PdC₁₀N₂H₈Cl₄ (space group No. 2) by r2SCAN+rVV10 => hole mass 3° off the a-axis 1.6 m_e, hole effective mass mh* at 11° from [010] 15 m_e
LiCaP (space group No. 62) by HSE06 => calculated minimum direct band gap 2.03 eV, calculated band gap with SOC 2.02 eV
Mn₅Fe₅Si₆ (space group No. 38) by r²SCAN => product of resistivity and electron mean free path along the least favourable axis 29.8 ×10⁻¹⁶ Ω m², transport spin polarisation 53 %
RhPd2Bi4 (space group C2/m) by r²SCAN => ΔHf -0.23 eV atom⁻¹